{"formula": "solid Zr(C12H22N2Si2)2", "case": "molecular crystal, space group C2/c, 2 formula units per primitive cell", "xc": "r²SCAN+rVV10//rev-vdW-DF2", "remark": "the same calculation in rev-vdW-DF2 missed its lab check on differences between like compounds", "E_sub (no ZPE or thermal corrections) [kJ/mol]": 171.3, "estimated sublimation enthalpy ΔH_sub at 298 K (static ΔE_sub − 2RT) [kJ/mol]": 166.4}
{"formula": "solid Ga(C3H9Sb)Cl3 (C3H9Sb has SMILES [CH3][Sb]([CH3])[CH3])", "case": "molecular crystal, space group Pnma, 4 formula units per primitive cell", "xc": "rev-vdW-DF2", "remark": "this method missed its lab check on differences between like compounds; this functional's sublimation energies depend on the pseudopotentials", "E_sub (no ZPE or thermal corrections) [kJ/mol]": 124.0, "enthalpy of sublimation at 298 K [kJ/mol]": 117.8, "rigid-molecule static sublimation energy (in-crystal molecular geometry) [kJ/mol]": 142.1, "ΔE_relax (isolated molecule, crystal geometry → optimized geometry) [kJ/mol]": -18.2}
{"formula": "solid Hf(C9H13)(C5H5)Cl2 (C9H13 has SMILES CCCCc1ccc[cH-]1)", "case": "molecular crystal, space group Pna21, 4 formula units per primitive cell, hypothetical packing copied from the Zr analogue", "xc": "PBE0-D4//rev-vdW-DF2", "remark": "the same calculation in rev-vdW-DF2 missed its lab check on differences between like compounds", "E_sub (no ZPE or thermal corrections) [kJ/mol]": 113.2, "estimated sublimation enthalpy ΔH_sub at 298 K (static ΔE_sub − 2RT) [kJ/mol]": 108.3, "D4 London dispersion contribution to the sublimation energy (no vibrations) [kJ/mol]": 106.8}
{"formula": "solid Zn(C8H14NO)2 (C8H14NO has SMILES CCCN=C(C)C=C(C)[O-])", "case": "molecular crystal, space group C2, 2 formula units per primitive cell", "xc": "PBE0-D4//rev-vdW-DF2", "remark": "the same calculation in rev-vdW-DF2 missed its lab check on differences between like compounds", "E_sub (no ZPE or thermal corrections) [kJ/mol]": 128.5, "estimated sublimation enthalpy ΔH_sub at 298 K (static ΔE_sub − 2RT) [kJ/mol]": 123.6, "D4 London dispersion contribution to the sublimation energy (no vibrations) [kJ/mol]": 127.2}
{"formula": "bulk solid Ru(C₁₁H₁₆N)₂", "case": "molecular crystal, space group P21212, 2 formula units per primitive cell, hypothetical packing copied from the Fe analogue", "xc": "r²SCAN+rVV10//rev-vdW-DF2", "remark": "the same calculation in rev-vdW-DF2 missed its lab check on differences between like compounds", "E_sub (no ZPE or thermal corrections) [kJ/mol]": 138.0, "estimated sublimation enthalpy ΔH_sub at 298 K (static ΔE_sub − 2RT) [kJ/mol]": 133.1}
{"formula": "solid Cu(C13H17N2)2 (C13H17N2 has SMILES CCN=C(C)C=C([N-]C)c1ccccc1)", "case": "molecular crystal, space group P-1, 2 formula units per primitive cell", "xc": "r²SCAN+rVV10//rev-vdW-DF2", "remark": "the same calculation in rev-vdW-DF2 missed its lab check on differences between like compounds", "E_sub (no ZPE or thermal corrections) [kJ/mol]": 170.0, "estimated sublimation enthalpy ΔH_sub at 298 K (static ΔE_sub − 2RT) [kJ/mol]": 165.1}
{"formula": "sublimation 1/2 Ga2(C2H4S2)2(Me)2(s) → GaC3H7S2(g) (C2H4S2 has SMILES [S-]CC[S-])", "case": "molecular crystal, space group P1̄, Z = 1 in the primitive cell", "xc": "PBE0-D4//rev-vdW-DF2", "remark": "the same calculation in rev-vdW-DF2 missed its lab check on differences between like compounds; a free molecule has an imaginary mode", "E_sub (no ZPE or thermal corrections) [kJ/mol]": 141.9, "enthalpy of sublimation at 298 K [kJ/mol]": 136.3}
{"formula": "solid Sc(C5Me5)2(allyl)", "case": "hypothetical molecular crystal, I4̄, primitive cell containing 4 f.u., structure prototype: the Lu analog", "xc": "rev-vdW-DF2", "remark": "this method missed its lab check on differences between like compounds; this functional's sublimation energies depend on the pseudopotentials", "E_sub (no ZPE or thermal corrections) [kJ/mol]": 128.2, "estimated sublimation enthalpy ΔH_sub at 298 K (static ΔE_sub − 2RT) [kJ/mol]": 123.3, "rigid-molecule static sublimation energy (in-crystal molecular geometry) [kJ/mol]": 132.3, "ΔE_relax (isolated molecule, crystal geometry → optimized geometry) [kJ/mol]": -4.1}
{"formula": "solid Mo(C9H14Si)(CO)3 (C9H14Si has SMILES C[Si](C)(C)c1ccccc1)", "case": "molecular crystal, SG P1̄, 2 f.u./primitive cell", "xc": "r²SCAN-D4//rev-vdW-DF2", "remark": "the same calculation in rev-vdW-DF2 missed its lab check on differences between like compounds", "E_sub (no ZPE or thermal corrections) [kJ/mol]": 111.2, "estimated sublimation enthalpy ΔH_sub at 298 K (static ΔE_sub − 2RT) [kJ/mol]": 106.2, "D4 London dispersion contribution to the sublimation energy (no vibrations) [kJ/mol]": 61.3}
{"formula": "sublimation Zn2(C8H18NO)2(Et)2(s) → Zn2(C8H18NO)2(Et)2(g) (C8H18NO has SMILES CC(CN(C)C)C(C)(C)[O-])", "case": "molecular crystal, SG P21/c, 2 f.u./primitive cell", "xc": "r²SCAN+rVV10//rev-vdW-DF2", "remark": "the same calculation in rev-vdW-DF2 missed its lab check on differences between like compounds", "E_sub (no ZPE or thermal corrections) [kJ/mol]": 143.8, "enthalpy of sublimation at 298 K [kJ/mol]": 140.5}
{"formula": "sublimation Ga2(C2H7N2)2H4(s) → Ga2(C2H7N2)2H4(g) (C2H7N2 has SMILES CN(C)[NH-])", "case": "molecular crystal, space group Cc, 2 formula units per primitive cell", "xc": "r²SCAN-D4//rev-vdW-DF2", "remark": "the same calculation in rev-vdW-DF2 missed its lab check on differences between like compounds", "E_sub (no ZPE or thermal corrections) [kJ/mol]": 98.0, "enthalpy of sublimation at 298 K [kJ/mol]": 92.5, "D4 London dispersion contribution to the sublimation energy (no vibrations) [kJ/mol]": 53.8}
{"formula": "sublimation 1/2 Al2(NEt2)2(tBu)2Cl2(s) → AlC8ClH19N(g)", "case": "molecular crystal, P1̄, Z = 1 per primitive cell, hypothetical packing taken from the Ga analogue", "xc": "PBE0-D4//rev-vdW-DF2", "remark": "the same calculation in rev-vdW-DF2 missed its lab check on differences between like compounds", "E_sub (no ZPE or thermal corrections) [kJ/mol]": 184.8, "enthalpy of sublimation at 298 K [kJ/mol]": 178.9}
{"formula": "solid W(C12H10N3)2(NtBu)2 (C12H10N3 has SMILES c1ccc(N=N[N-]c2ccccc2)cc1)", "case": "molecular crystal, space group P-1, 2 formula units per primitive cell", "xc": "r²SCAN+rVV10//rev-vdW-DF2", "remark": "the same calculation in rev-vdW-DF2 missed its lab check on differences between like compounds", "E_sub (no ZPE or thermal corrections) [kJ/mol]": 188.8, "estimated sublimation enthalpy ΔH_sub at 298 K (static ΔE_sub − 2RT) [kJ/mol]": 183.8}
{"formula": "sublimation Al2(C3H7S)6(s) → Al2(C3H7S)6(g) (C3H7S has SMILES CC(C)[S-])", "case": "molecular crystal, space group P-1, 1 formula unit per primitive cell, an ordered model of a disordered crystal", "xc": "r²SCAN+rVV10//rev-vdW-DF2", "remark": "the same calculation in rev-vdW-DF2 missed its lab check on differences between like compounds", "E_sub (no ZPE or thermal corrections) [kJ/mol]": 168.9, "estimated sublimation enthalpy ΔH_sub at 298 K (static ΔE_sub − 2RT) [kJ/mol]": 163.9}
{"formula": "solid Sn(C4H10Se)2Cl4 (C4H10Se has SMILES CC[Se]CC)", "case": "molecular crystal, SG P21/c, 2 f.u./primitive cell", "xc": "r²SCAN+rVV10//rev-vdW-DF2", "remark": "the same calculation in rev-vdW-DF2 missed its lab check on differences between like compounds", "E_sub (no ZPE or thermal corrections) [kJ/mol]": 162.1, "enthalpy of sublimation at 298 K [kJ/mol]": 157.9}
{"formula": "solid Ga(C8H14NO)(NMe2)2 (C8H14NO has SMILES CC([O-])=CC(C)=NC(C)C)", "case": "molecular crystal, SG P21/c, 4 f.u./primitive cell", "xc": "PBE0-D4//rev-vdW-DF2", "remark": "the same calculation in rev-vdW-DF2 missed its lab check on differences between like compounds", "E_sub (no ZPE or thermal corrections) [kJ/mol]": 106.1, "estimated sublimation enthalpy ΔH_sub at 298 K (static ΔE_sub − 2RT) [kJ/mol]": 101.2, "D4 London dispersion contribution to the sublimation energy (no vibrations) [kJ/mol]": 113.7}